Calculated properties

compound & space group & system & experiment & functional & remark & result \\
\hline
Al$_2$Co$_3$Mn & P4/mmm & - & - & PBEsol+SOC & - & total magnetic moment per atom 0.70 μB per atom \\
AlPdAg$_5$ & P1 & at 12 GPa & - & optPBE-vdW & - & average DOS within approximately ±0.2 eV of the Fermi level 0.292 states/eV per atom \\
Pd$_4$Sr$_2$As$_3$ & I$\bar{4}$m2 & at 2 GPa & - & LDA & - & average DOS within approximately ±0.2 eV of the Fermi level 0.468 states/eV per atom \\
NbS$_2$ & R3m & - & NbS2 (rhombohedral, R3m): density = 4.4 g/cm³ (298 K) & rev-vdW-DF2 & - & density 4.601 g/cm³; average nearest-neighbor distance ⟨d$_{NN}$⟩ 2.476 Å; cell parameter a 3.336 Å; cell length c 35.27 Å; mean Nb-site bond distance (CN = 6) 2.477 Å \\
Cu$_3$NiCo & Imm2 & - & - & EAM (force field) & without LO-TO splitting & highest-frequency Γ mode without LO–TO splitting 284 1/cm \\
Ca4Te3S & Pm-3m & - & - & PBEsol & - & mean atomic volume 29.1 Å³/atom \\
MnTiF6 & Fm-3m & -1% biaxial strain in the (111) plane & - & PBEsol+DMFT & - & largest long-lived d-shell local moment in the paramagnetic state 4.891 μB; max. instantaneous d moment 4.902 μB \\
AuTa$_2$ & C2/m & in the unit cell of V$_2$Au & - & r2SCAN & - & elastic Debye temperature θ$_D$ 250.2 K \\